Calculations on Ag3BiO4 in Fmm2 with DFT-PBEsol yield a calculated energy band gap of 0.00 eV.

Calculations on C4H9NO4Se in Pc with HSE06+D3 yield a calculated energy band gap of 5.16 eV.

With DD-RSH-CAM, we obtain for InAsS3Se in P1 a calculated energy band gap of 3.20 eV.

With DFT-r2SCAN, we obtain for rock salt yttrium monoxide a calculated energy band gap of 0.00 eV.

Calculations on ZrTiPd2Si4 in Pm ((001) in-plane biaxial strain of +1.5%) with r2SCAN+rVV10 yield a calculated energy band gap of 0.00 eV.

Calculations on C2H6Br2SSe in P21/c with GW (G0W0@r2SCAN) yield a calculated energy band gap of 4.22 eV.

With HSE06@PBE, we obtain for GaAlPAs in Cm a calculated energy band gap of 2.10 eV.

Calculations on TiGeO4 in I-4 with DFT-HSE06 yield a calculated energy band gap of 6.18 eV.

Calculations on CrPt2 in Immm with r2SCAN+rVV10 (remark: not the ground state; doubtful) yield a calculated energy band gap of 0.00 eV.

Calculations on C5H13O3P in P21/c (at p = 2 GPa) with rVV10 yield a calculated energy band gap of 5.12 eV.

Calculations on PSF3 in Pmn21 (at 4 GPa) with DFT (LDA) yield a calculated energy band gap of 4.34 eV.

Calculations on UBC in Cmcm (+2.4% biaxial strain in the (001) plane, other dimensions held) with DFT-HSE06 yield a calculated energy band gap of 0.00 eV.

Calculations on AlIn5P4Sb2 in Cm with MGGAC yield a calculated energy band gap of 1.01 eV.

With DFT-HSE06, we obtain for Al2SnS in I-42d a calculated energy band gap of 1.46 eV.

With PBE0@PBE, we obtain for AlB5N6 in P3m1 (at p = 3 GPa) a calculated energy band gap of 5.25 eV.

Calculations on CaAg6Sn2 in P4/mmm with HSEsol+SOC yield a calculated energy band gap of 0.00 eV.

Calculations on LiFeHfSnO6 in R3 (with the lattice vectors of LiFeHfTiO6) with PBEsol+DMFT yield a calculated energy band gap of 3.96 eV.

Calculations on germyl chloride in Cmc21 ((001)-plane biaxial strain: +2%, cell clamped out of plane) with Hartree-Fock yield a calculated energy band gap of 13.38 eV.

Calculations on TaP2BiO10 in Cm (at p = 8 GPa) with DFT-PBEsol (remark: doubtful: it relaxed to a cell whose proportions differ from the given one's by over 8%) yield a calculated energy band gap of 0.00 eV.

Calculations on CmSi2 in I41/amd with HISS yield a calculated energy band gap of 0.00 eV.

Calculations on Ta2HfVC3 in Cm with DFT-PBEsol yield a calculated energy band gap of 0.00 eV.

With vdW-DF3-opt1, we obtain for Li2TeCl6 in P-31m (P-31m chemical order, 67% hetero-pairs) a calculated energy band gap of 2.59 eV.

Calculations on YTaBi2O8 in Immm with OFR2 yield a calculated energy band gap of 0.00 eV.

Calculations on K3ScH2F4 in C2/m with DFT-HSE06 yield a calculated energy band gap of 5.38 eV.